Computed values

β-Ga2O3 (C2/m) with Br on 2.78% of the O sites (1.6×10²¹ cm⁻³), periodic array of neutral dopants, site beside 3 Ga (1 of them tetrahedral), at the undoped r2SCAN lattice, no spin-orbit coupling by LAK on r²SCAN geometries (remark: not checked against measurements; forms that distort the whole host were lower) => dopant-induced energy shift of the lowest-lying state split from the valence-band edge -0.275 eV, spectral weight (SW) of the lowest of the levels split from the top of the valence band 12 %, energy of the second-lowest VBM-derived level in the doped crystal relative to the undoped VBM -0.017 eV, spectral weight (SW) of the second lowest of the levels split from the top of the valence band 8 %, shift on doping of the third-lowest level into which the valence band edge splits 0.098 eV, spectral weight of the third-lowest level into which the valence band edge splits 69 %
gas-phase dissociative ionization e⁻ + SeCl(OEt) → SeCl + OEt⁺ (rearranged) + 2 e⁻ by B2GP-PLYP-D3(BJ)//ωB97X-D3(BJ) (remark: not checked against measurements) => thermodynamic energy threshold E_thr at 0 K 8.63 eV
amorphous HfO2 with 6.7 OH per nm², reaction MoCl5 → MoCl4* + Cl* at a full inhibitor layer of bis(dimethylamino)dimethylsilane (bound by SiMe2(NMe2)2 + H* → SiC4H12N* + C2H7N; 1.7 per nm²), 1.19 nm² cell by HSE06-D3(BJ)//r²SCAN+rVV10 (remark: not checked against measurements; a higher saddle may lie on the way; an unconfirmed saddle; its electronic state is in doubt; one patch of a glass that a learned potential made) => ETS − EIS, with the adsorbed state as initial state (IS) 0.32 eV
Ar–Se pair (neutral atoms, isolated), lowest state found, E(AB) − E(A) − E(B) by scalar-relativistic ωB97M-V (remark: not checked against measurements) => potential energy of interaction with the atoms 0.5 Å apart 1185.6 eV, potential energy of interaction with the atoms 0.6 Å apart 656.9 eV, potential energy of interaction with the atoms 0.7 Å apart 399.4 eV, potential energy of interaction with the atoms 0.8 Å apart 259.6 eV, potential energy of interaction with the atoms 0.9 Å apart 173.1 eV, potential energy of interaction with the atoms 1 Å apart 115.6 eV
CCHCHCHCO on Pt(111) by rev-vdW-DF2 (remark: this method missed its lab check) => energy of formation from CH4(g), H2O(g) and H2(g) 5.43 eV
Cr adatom on a free-standing 1T-SnS2 monolayer with a nearest-neighbour S divacancy across the layer, one vacancy in the top and one in the bottom face by HSE06+rVV10 on r²SCAN+rVV10 geometries (remark: not checked against measurements) => through-sheet diffusion barrier from where the atom lands 1.45 eV, ΔE‡ for passage through the sheet from the most stable site 2.79 eV
amorphous SiO2 with 4.1 OH groups/nm², C atom (in C2H6Al; bonded to 3 H and Al; one of 2 alike) of reacted AlMe3 (split into C2H6Al (on O) and CH3 (on Si)), adsorbed at a surface density of 0.69 × 10¹⁴ per cm² by r²SCAN+rVV10 (remark: one small patch, and a learned potential made the glass; the surface is metastable, as it has a lower form; other products may be lower) => minimum bond distance r_min(C–H) 1.09 Å, d_max(C–H) 1.10 Å, C–Al bond length 1.96 Å, height above the topmost non-hydrogen atom of the adsorbate-free surface 0.5 Å
dissociative electron attachment to gas-phase BiH producing Bi⁻ and H by ωB97M-V//ωB97X-D3(BJ) (remark: not checked against measurements) => thermodynamic energy threshold E_thr at 0 K 1.10 eV
C diffusion along the coincidence interface of Rh(111) with N-terminated TiN(111), matched at 16:13 surface cells, rotated by 13.9°, TiN strained by -0.4% and -0.4% by RPBE (remark: the same calculation in r2SCAN missed its lab check; an idealized interface) => C interstitial migration barrier along [-101] 1.11 eV, C interstitial migration barrier along [1-21] 1.11 eV
H2S adsorbed at the bare (110) facet of InP, molecular adsorbate, areal density 0.68 nm⁻² by HSE06-D3//r²SCAN+rVV10 (remark: the same calculation in r2SCAN+rVV10 missed its lab check) => adsorption energy, negative when adsorption is favourable -0.97 eV
4H-silicon carbide, Zr_Si defect, 4H, q = 0, Si site (4 × C at 1.88–1.89 Å) by r²SCAN (remark: such values missed their lab check) => initial-state chemical shift of the C 1s binding energy with respect to the defect-free host, averaged over 4 atoms located 2.1 Å from the center of the defect -0.54 eV, C 1s EB(defective) − EB(pristine) in the initial-state picture for an atom 3.0 Å from the defect centre 0.35 eV, initial-state chemical shift of the C 1s binding energy with respect to the defect-free host, averaged over 2 atoms located 3.6 Å from the center of the defect 0.11 eV
the gas-phase reaction BiH2(SH) → BiH + H2S by ωB97M(2)//PBE0-D3(BJ) (remark: not checked against measurements; the products need a change of spin) => enthalpy of activation at 298 K (one step) 124.1 kJ mol⁻¹